DFT results

rev-vdW-DF2 gives the reaction Al(CH3CH(CH2)CH3)(CH2CHCH2)* → Al(CH2CHCH2)* + CH3CH(CH2)CH3* on Al-terminated Ni2Al3(10-11) (remark: this method puts whole depositions too far uphill) a reaction energy (each species adsorbed separately) of -0.20 eV.
r²SCAN+rVV10 gives the reaction Si-O + H2S → Si-SH + H-O of one molecule with one Si-O bond in carbon-doped oxide (SiCOH) with one CH3 per Si (amorphous Si<sub>22</sub>C<sub>22</sub>O<sub>33</sub>H<sub>66</sub> model) (site selected as typical, Si–O distance 1.62 Å, first shell of 3 O and 1 C for the attacked Si and 2 Si for the leaving O, Si–O–Si = 148°) (remark: this method missed its lab check on reaction energies; the glass is a bond-switching model) a reaction energy (from the free gas and the empty glass, negative if favourable) of 0.80 eV.
RPBE//rev-vdW-DF2 predicts that the reaction SiH2I2* → SiH2I* + I* on Si-terminated tetragonal WSi2(112) precovered with 6.4 Br per nm² (1.24 nm² cell) (remark: not checked against measurements; the surface itself rearranges; the layer rearranges into a higher form than its reference, and a lower one may exist; the layer has a lower arrangement that the search missed) has a reaction energy (each species adsorbed separately) of 1.70 eV.
RPBE//rev-vdW-DF2 predicts that the cleavage of one H atom from adsorbed SiHCH3 to form SiCH3* and H* on the Sc/Si termination of ScSi(010) (axes chosen so that c < a < b) (remark: not checked against measurements) has a reaction energy (each species adsorbed separately) of -0.14 eV.
RPBE//rev-vdW-DF2 predicts that bond cleavage in HCHO* yielding HCO* and H* on the (111) facet of Ir after preadsorption of 1.9 C5H4Et per nm² (in-plane cell area 1.61 nm²) (remark: not checked against measurements) has a reaction energy (each species adsorbed separately) of -1.00 eV.
rev-vdW-DF2 predicts that AlH(CH<sub>3</sub>)<sub>2</sub>Cl* → Al(CH<sub>3</sub>)<sub>2</sub>Cl* + H* on Al/Ru-terminated RuAl(110) (remark: this method puts whole depositions too far uphill) has a reaction energy (each species adsorbed separately) of -0.53 eV.
r²SCAN+rVV10//rev-vdW-DF2 gives H<sub>2</sub>* + I* → HI* + H* over Mo(110) at an I precoverage of 6.2 per nm² (in-plane cell area 1.12 nm²) (remark: not checked against measurements) a reaction energy (each species adsorbed separately) of 1.14 eV.
optB88-vdW//rev-vdW-DF2 gives OH* → H* + O* on Rh(100) (remark: not checked against measurements) a reaction energy (each species adsorbed separately) of 0.06 eV.
rev-vdW-DF2//r²SCAN+rVV10 gives the etch step *Ru + *O → RuO(g) (the Ru is an adatom, and takes O from the terrace) on O-covered Ru(10-10) (1.1 O atoms per nm² on the terrace) (surface area of 0.92 nm² per cell) (remark: not checked against measurements; a structure isn't fully relaxed; its electronic state is in doubt; r2SCAN+rVV10's magnetism here may be an artefact) a reaction energy (to the adsorbed products, before desorption) of -0.01 eV.
HSE06-D3(BJ)//r²SCAN+rVV10 predicts that the ligand transfer F* + AlCl(CH3)2 → Cl* + AlF(CH3)2, which hands Cl to a top Pb atom (originally bonded to 7 F) on β-PbF2(111) (1.35 nm² cell) (remark: not checked against measurements; may include a rearrangement of the surface) has a reaction energy (from the separated reactants to the separated products) of -0.41 eV.
r²SCAN+rVV10 predicts that the reaction Si-H + CH3OH → Si-OCH3 + H2 of one molecule with one Si-H bond in hydrogenated amorphous silicon carbide (SiC:H) with 42% H (modelled as Si40C44H60) (at one 1.48 Å bond picked as typical, with the attacked Si bonded to 1 H and 3 C, and the leaving H to 1 Si) (remark: this method missed its lab check on reaction energies; the glass is a bond-switching model) has a reaction energy (from the free gas and the empty glass, with the by-product removed to the gas, negative if favourable) of 0.04 eV.
RPBE//r²SCAN+rVV10 predicts that the etch step (*Si)3SiH + Br(g) → (*Si)3Si• + HBr(g) (Br• taking H) on H-terminated Si(111) (one H per surface Si atom) (simulation cell of 1.15 nm²) (remark: not checked against measurements; without the halogen atom's spin-orbit coupling) has a reaction energy (from the separated reactants to the separated products) of -0.52 eV.